Simulation summary

Formula  Space group  Functional  Result
Ba3TiIr2O9  P63/mmc  r2SCAN  nearest-neighbour bond length d(Ti–O) 1.97 angstrom; nearest-neighbour bond length d(Ir–O) 2.01 angstrom; nearest-neighbour bond length d(Ba–O) 2.86 angstrom
C5H7BrO2  P212121  r2SCAN + spin-orbit coupling  spin-splitting energy ΔE (VB) 11 meV; linear-in-k valence-band spin-splitting parameter 0.12 eV Å; spin-orbit-induced spin splitting in the conduction band 0.00 meV
AgTi3S6 (silver titanium sulfide)  R-3  r2SCAN  cell volume per atom 19.6 A^3/atom
Eu-Rh compound Eu5Rh2  C2/c  r2SCAN  net magnetic moment μ 5.16 Bohr magnetons per atom
NaNp2S3 (sodium neptunium sulfide)  Immm  r2SCAN  cell volume per atom 23.3 A^3/atom
Np2Tc3Si4 (neptunium technetium silicide)  P2_1/c  r2SCAN  C44 84.9 GPa; C55 101 GPa; C66 74.5 GPa; C15 -9.6 GPa; C25 7.0 GPa; C35 -1.9 GPa
RbLiThO3 (rubidium lithium thorium oxide)  Cmcm  HSE06  calculated smallest direct band-gap energy Eg,dir 5.47 eV; calculated SOC-corrected band gap 4.99 eV; calculated direct band gap with SOC 5.17 eV
Ta5GaGe2 (tantalum gallium germanide)  I4/mcm  r2SCAN  real part of the dielectric constant at a wavelength of 633 nm 7.2; ε2 at 633 nm 23